r²SCAN run on HfTiO4 (I41/a), neutral O vacancy, O-rich finished: E_f = 5.89 eV
r²SCAN run on Ag2OF2 (C2/m), neutral Vac_{O}, O-rich conditions finished: E_f = 0.78 eV
r²SCAN run on Sr6BiAl(BO3)6 (R-3), neutral Vac_{O}, Wyckoff site 18f, x = 0.03, y = 0.87, z = 0.16, O-rich chemical potential finished: E_f = 5.49 eV
r²SCAN run on yttrium iron silicide YFe4Si2 (Pnnm), neutral Vac_{Y}, Y-rich conditions finished: E_f = 4.35 eV
r²SCAN run on barium indium oxide BaIn2O4 (P2_1/c), neutral Vac_{In}, in the indium-rich limit, 4e position at fractional coordinates 0.44, 0.25, 0.45 finished: E_f = 6.49 eV
r²SCAN run on MgAl2O4 spinel (Fd-3m), neutral Al vacancy, Al-rich finished: E_f = 13.25 eV
r²SCAN run on wolframite-type gallium orthoniobate, neutral Vac_{Nb}, Nb-rich conditions finished: E_f = 14.49 eV
r²SCAN run on chalcopyrite ZnSnN2 (I-42d), neutral N vacancy, N-rich finished: E_f = 0.67 eV
r²SCAN run on Sc2GeO5 (C2/c), neutral Ge vacancy, site 8f at 0.17 0.39 0.54, Ge-rich finished: E_f = 9.60 eV
r²SCAN run on columbite-type zinc metavanadate, neutral Va_{Zn}, Zn-rich conditions finished: E_f = 6.33 eV
r2SCAN+rVV10 run on α-plumbous oxide, neutral Vac_{Pb}, Pb-rich conditions finished: E_f = 4.40 eV
r²SCAN run on intermetallic Zr2Co2In (P4/mbm), neutral Vac_{Co}, Co-rich conditions finished: E_f = 0.81 eV
r²SCAN run on beta-CoGa, neutral Vac_{Ga}, Ga-rich conditions (remark: ends as Co on Ga's site beside a vacancy of Co) finished: E_f = 1.19 eV
r2SCAN+U run on BaYMn2O5 (P4/nmm), neutral Mn vacancy, site 2c at 0.25 0.25 0.26, Mn-rich finished: E_f = 2.77 eV
r2SCAN+rVV10 run on orthorhombic GeS2 (Fdd2), neutral Ge vacancy, site 16b at 0.12 0.11 0.27, Ge-rich finished: E_f = 2.19 eV
r²SCAN run on double perovskite Ba2MgMoO6, neutral Vac_{O}, O-rich conditions finished: E_f = 4.94 eV
r²SCAN run on intermetallic HfGa2 (I4_1/amd), neutral Vac_{Hf}, Hf-rich conditions finished: E_f = 1.95 eV
r²SCAN run on gadolinium orthoniobate (C2/c), neutral Vac_{Gd}, Gd-rich conditions finished: E_f = 14.79 eV
r²SCAN run on PbSb2O6-type calcium metaantimonate (P-31m), neutral Vac_{O}, O-rich conditions finished: E_f = 4.03 eV
r²SCAN run on indium aluminum phosphide InAlP2 (I-42d), neutral Vac_{P}, P-rich conditions finished: E_f = 3.78 eV
r²SCAN run on Ag2AlBS4 (I-4), neutral Vac_{S}, S-rich conditions finished: E_f = 2.64 eV
r²SCAN run on ScPdGa (Pnma), neutral Ga vacancy, Ga-rich finished: E_f = 2.09 eV
r²SCAN run on BaIrO5 (P-1), neutral Ba vacancy, Ba-rich finished: E_f = 8.78 eV
r²SCAN run on intermetallic YMgGa (P-62m), neutral Vac_{Ga}, under Ga-rich growth conditions, 1a site at x = 0, y = 0, z = 0 finished: E_f = 2.48 eV